| Crystal | Symmetry | Case | Functional | Remark | Result |
|---|---|---|---|---|---|
| orthorhombic BiSbO2Se | Cmmm | -1.5% equibiaxial strain in (001) | MACE-MPA-0 (machine-learned potential) | - | energy difference ΔE with respect to the unstrained lattice 4.149 meV atom⁻¹; mean in-plane normal stress in the tension-positive convention -2.488 GPa |
| Sn3Si2 | R3m | +0.8% uniaxial strain along [11-20] | GGA-PBEsol | - | energy difference ΔE with respect to the unstrained lattice 0.474 meV atom⁻¹; uniaxial normal stress (compression negative) 0.672 GPa |
| C16H24Cl2N2O4 | P-1 | -1% biaxial strain in the (001) plane | r2SCAN+D3(BJ)-ATM | - | energy difference ΔE with respect to the unstrained lattice 0.140 meV atom⁻¹; mean in-plane normal stress in the tension-positive convention -0.273 GPa |
| tetragonal Rb4HfSe4 | I-42m | +1.5% equibiaxial strain in (001) | GGA-PBEsol | - | energy difference ΔE with respect to the unstrained lattice 1.174 meV atom⁻¹; mean in-plane normal stress in the tension-positive convention 0.365 GPa |
| Rh (rhodium metal) | - | -1% uniaxial strain parallel to [110] | CHGNet 0.3.0 (machine-learned potential) | - | energy difference ΔE with respect to the unstrained lattice 0.737 meV atom⁻¹; uniaxial normal stress (compression negative) -1.607 GPa |
| MgIn2HfO6 | R-3 | -0.5% uniaxial strain along [1-100] | GGA-PBEsol | - | energy difference ΔE with respect to the unstrained lattice 0.229 meV atom⁻¹; uniaxial normal stress (compression negative) -1.007 GPa |
| orthorhombic BaCa2Sn | Cmcm | +1.6% equibiaxial strain in (001) | MACE-MPA-0 (machine-learned potential) | doubtful: it relaxed to a cell whose proportions differ from the given one's by over 8% | energy difference ΔE with respect to the unstrained lattice 2.730 meV atom⁻¹; mean in-plane normal stress in the tension-positive convention 0.656 GPa |
| orthorhombic ordered Hf0.2Ti0.8N | Immm | +1% axial strain along [010] at fixed cross-section | PET-OMat-S (machine-learned potential) | - | energy difference ΔE with respect to the unstrained lattice 1.550 meV atom⁻¹; uniaxial normal stress (compression negative) 4.867 GPa |
| L12 TiPd3 | - | -2.4% uniaxial strain parallel to [111] | EAM (force field) | - | energy difference ΔE with respect to the unstrained lattice 4.313 meV atom⁻¹; uniaxial normal stress (compression negative) -3.713 GPa |
| GeS2 | I-42d | +2% biaxial strain in the (100) plane, other dimensions held | GGA-PBEsol | - | energy difference ΔE with respect to the unstrained lattice 2.610 meV atom⁻¹; mean in-plane normal stress in the tension-positive convention 1.171 GPa |
| η-AuSn4 | Ccce | +1.2% uniaxial strain parallel to [100] | GGA-PBEsol | doubtful | energy difference ΔE with respect to the unstrained lattice 0.483 meV atom⁻¹ |
| trigonal In5AlP5Sb | P3m1 | +2% axial strain along [1-100] at fixed cross-section | r²SCAN | - | energy difference ΔE with respect to the unstrained lattice 3.335 meV atom⁻¹; uniaxial normal stress (compression negative) 2.121 GPa |
| cubic AlCo3 | Pm-3m | +3% equibiaxial strain in (001) | PET-OMat-S (machine-learned potential) | - | energy difference ΔE with respect to the unstrained lattice 0.221 meV atom⁻¹; mean in-plane normal stress in the tension-positive convention -1.636 GPa |
| triclinic NaC9H7O7 | P-1 | -1.5% uniaxial strain parallel to [001] | GGA-PBEsol | - | energy difference ΔE with respect to the unstrained lattice 0.242 meV atom⁻¹; uniaxial normal stress (compression negative) -0.484 GPa |
| ScAlCl6 | - | sheet, +3% biaxial strain in its plane | PET-OMat-S (machine-learned potential) | - | energy difference ΔE with respect to the unstrained lattice 9.110 meV atom⁻¹; avg. in-plane σ2D (tension > 0) 1.090 N/m |
| trigonal Li14P2N6O3 | P-3 | +2.4% (0001) biaxial strain, out-of-plane dimension fixed | PET-OMat-S (machine-learned potential) | - | energy difference ΔE with respect to the unstrained lattice 6.417 meV atom⁻¹; mean in-plane normal stress in the tension-positive convention 4.434 GPa |
| orthorhombic Ba2RhPdSn4 | Amm2 | -3% equibiaxial strain in (100) | SevenNet-0 (machine-learned potential) | doubtful: it relaxed to a cell whose proportions differ from the given one's by over 8% | energy difference ΔE with respect to the unstrained lattice 6.237 meV atom⁻¹; mean in-plane normal stress in the tension-positive convention -1.235 GPa |
| hcp magnesium metal | - | +3% equibiaxial strain in (0001) | DFT-LDA | doubtful: the k-mesh, or the interpolation on it, may be too coarse | energy difference ΔE with respect to the unstrained lattice 9.545 meV atom⁻¹; mean in-plane normal stress in the tension-positive convention 2.380 GPa |
| tetragonal ScPt5In2 | I4/mmm | +1.5% (001) biaxial strain, out-of-plane dimension fixed | PET-OMAD-S (machine-learned potential) | - | energy difference ΔE with respect to the unstrained lattice 8.328 meV atom⁻¹; mean in-plane normal stress in the tension-positive convention 5.247 GPa |
| trigonal ordered HfS1.2Te0.8 | P3m1 | +0.75% equibiaxial strain in (0001) | r2SCAN+D3(BJ) | - | energy difference ΔE with respect to the unstrained lattice 0.914 meV atom⁻¹; mean in-plane normal stress in the tension-positive convention 0.924 GPa |
| FeCoMn | Pnma | +2% uniaxial strain along [010] | MACE-MPA-0 (machine-learned potential) | - | energy difference ΔE with respect to the unstrained lattice 3.771 meV atom⁻¹; uniaxial normal stress (compression negative) 5.367 GPa |
| monoclinic Rb2K2AgAuP2 | Pm | +0.75% equibiaxial strain in (010) | GGA-PBEsol | - | energy difference ΔE with respect to the unstrained lattice 0.442 meV atom⁻¹; mean in-plane normal stress in the tension-positive convention 0.342 GPa |
| Ge3Si2C | P3m1 | -1% biaxial strain in the (10-10) plane | PET-OMAD-S (machine-learned potential) | - | energy difference ΔE with respect to the unstrained lattice 2.287 meV atom⁻¹; mean in-plane normal stress in the tension-positive convention -2.041 GPa |
| orthorhombic Zr4Ti2BSb2 | Amm2 | +1% equibiaxial strain in (100) | SevenNet-l3i5 (machine-learned potential) | - | energy difference ΔE with respect to the unstrained lattice 1.313 meV atom⁻¹; mean in-plane normal stress in the tension-positive convention 1.108 GPa |
| tetragonal SrSb4O6Br2 | I4/mmm | +1.5% equibiaxial strain in (001) | vdW-DF3-opt1 | - | energy difference ΔE with respect to the unstrained lattice 4.255 meV atom⁻¹; mean in-plane normal stress in the tension-positive convention 2.643 GPa |
| trigonal ordered WSe1.25Te0.75 | P3m1 | -1% equibiaxial strain in (0001) | PET-OMat-S+D3(BJ) (machine-learned potential) | - | energy difference ΔE with respect to the unstrained lattice 2.664 meV atom⁻¹; mean in-plane normal stress in the tension-positive convention -2.026 GPa |
| orthorhombic Ba2WO5 | Pnma | applied [001]–[100] shear of +2.25% | r²SCAN | - | energy difference ΔE with respect to the unstrained lattice 1.226 meV atom⁻¹; shear stress σs 1.127 GPa |
| orthorhombic Mg2Si (magnesium silicide) | Pnma | -0.8% uniaxial strain parallel to [001] | PET-OMat-S (machine-learned potential) | - | energy difference ΔE with respect to the unstrained lattice 0.359 meV atom⁻¹; uniaxial normal stress (compression negative) -0.759 GPa |
| tetragonal ordered Sn0.8Ge0.2Te | I4/mmm | +3% uniaxial strain parallel to [001] | MS0 | - | energy difference ΔE with respect to the unstrained lattice 10.77 meV atom⁻¹; uniaxial normal stress (compression negative) 3.425 GPa |
| rhombohedral ordered Hg0.5Zn0.5S0.5Se0.5 | R3m | -1.5% equibiaxial strain in (0001) | Stillinger-Weber (force field) | - | energy difference ΔE with respect to the unstrained lattice 3.553 meV atom⁻¹; mean in-plane normal stress in the tension-positive convention -1.570 GPa |
| triclinic C14H4S12 | P-1 | +3% axial strain along [010] at fixed cross-section | rVV10 | - | energy difference ΔE with respect to the unstrained lattice 1.143 meV atom⁻¹; uniaxial normal stress (compression negative) 0.720 GPa |
| zinc-blende beryllium sulphide | F-43m | +1.5% (111) biaxial strain, out-of-plane dimension fixed | WC | - | energy difference ΔE with respect to the unstrained lattice 4.377 meV atom⁻¹; mean in-plane normal stress in the tension-positive convention 3.495 GPa; harmonic mean of the directional hole effective masses 0.482 mₑ |